Simulation summary

When orthorhombic LaIrGa2 (Cmcm, orthorhombic) is calculated with GGA-PBEsol, the density of states within about 0.2 eV of the Fermi level is 0.657 states/eV per atom, the shear modulus (Hill average) is 25.43 GPa, the Young's modulus (Hill average) is 70.55 GPa, the Poisson's ratio (Hill average) is 0.387, the longitudinal speed of sound in a polycrystal is 3.792 km/s and the transverse speed of sound in a polycrystal is 1.629 km/s.

We ran mBEEF on hexagonal FeGa2Al6 (P-62m, hexagonal) and found that its density of states within about 0.2 eV of the Fermi level is 0.281 states/eV per atom, its spin polarisation near the Fermi level is 6.03 % and its largest spin moment on one atom is 0.786 μB.

When orthorhombic ordered YSi0.5Ge0.5 (Amm2, orthorhombic) is calculated with WC, the density of states within about 0.2 eV of the Fermi level is 0.496 states/eV per atom and the mean Fermi velocity is 4.498 10⁵ m/s.

When MoZr2Se3Te3 (P3m1) is calculated with DFT-LDA, the density of states within about 0.2 eV of the Fermi level is 0.451 states/eV per atom.

We ran DFT-LDA on hexagonal BaAg2Si (P63/mmc, hexagonal) and found that its density of states within about 0.2 eV of the Fermi level is 0.433 states/eV per atom.

When trigonal PtAgCu2Al6 (P3m1, trigonal) is calculated with DFT-LDA, the density of states within about 0.2 eV of the Fermi level is 0.292 states/eV per atom.

When C15 NbCr2 (+2% uniaxial deformation along [110]) is calculated with SCAN, the density of states within about 0.2 eV of the Fermi level is 1.033 states/eV per atom.

We ran GGA-PBEsol on hexagonal SrLa2Ag3Au3 (P-62m, hexagonal) and found that its density of states within about 0.2 eV of the Fermi level is 0.688 states/eV per atom.

When monoclinic Sr4CuAg3Zn2 (Cm, monoclinic) (under biaxial strain of +2% in the (001) plane, other dimensions fixed) is calculated with r2SCAN+D3(BJ), the density of states within about 0.2 eV of the Fermi level is 0.482 states/eV per atom.

When tetragonal Hf8Cr (I4/mmm, tetragonal) is calculated with HSEsol, the density of states within about 0.2 eV of the Fermi level is 1.076 states/eV per atom.

We ran TPSS on B5N4As (Imm2) and found that its density of states within about 0.2 eV of the Fermi level is 0.025 states/eV per atom.

When monoclinic HfMo2Sn (P21/m, monoclinic) is calculated with GGA-PBEsol, the density of states within about 0.2 eV of the Fermi level is 0.687 states/eV per atom.